First-principles data

compound & symmetry & case & functional & remark & result \\
\hline
fluorinated α-Al2O3(0001) with 10.2 F/nm² & - & top Al atom (originally bonded to 3 F and 3 O) carrying 1 dmae (the surface has 1 F fewer; dmae = 2-dimethylaminoethoxide), in a rebuilt form of the surface, 1.37 nm² cell & r2SCAN+rVV10 & the surface has many rebuilt forms, and lower ones may exist & Bader charge of the Al atom 2.61 e; total ligand charge from Bader analysis -0.78 e; outward shift of the Al atom 0.01 Å; shortest Al–surface bond length 1.75 Å; number of surface atoms still bonded to the Al atom 5 \\
Al_Ta in the TaN(001)/a-SiO2/TaN(001) stack with 4.0 excess O per nm² & - & 2.1 Å from the electrode's outer plane at interface 1, at a site bonded to 5 N + 1 O, 8.0×10¹³ per cm² & HSE06 hybrid DFT & one site in one model; the defect moves or rebonds away from this site; includes another atom's leaving its site & Bader charge of the Al atom 2.56 e \\
six-coordinate site of α-AlF3(01-12) & - & top Al atom (originally bonded to 6 F) carrying 1 en (en = ethylenediamine), 1.92 nm² cell & r2SCAN+rVV10 & - & Bader charge of the Al atom 2.64 e; total ligand charge from Bader analysis 0.11 e; outward shift of the Al atom -0.08 Å; shortest Al–surface bond length 1.76 Å; number of surface atoms still bonded to the Al atom 5 \\
stibnite Sb2S3 & - & Al_Sb, on the 4c site with 5 S neighbours at a mean 2.70 Å & r2SCAN+rVV10 & - & Q_Bader(Al), q = 0 2.35 e; Q_Bader(Al), q = -2 2.36 e \\
clean (110)-oriented InAs surface & - & reaction Al (adatom) + In (top layer) → Al (top layer) + In (adatom) (incorporation of an adatom), 1.57 nm² cell & r2SCAN+rVV10 & - & Bader charge of Al as an adatom 1.02 e; Bader charge of Al in the topmost layer 1.94 e \\
Aurivillius-phase SrBi2Ta2O9 & Cmc21 & Al_Ta & r2SCAN meta-GGA & this charge state isn't settled & Q_Bader(Al), q = +4 2.60 e; Q_Bader(Al), q = +2 2.60 e; Q_Bader(Al), q = +1 2.61 e \\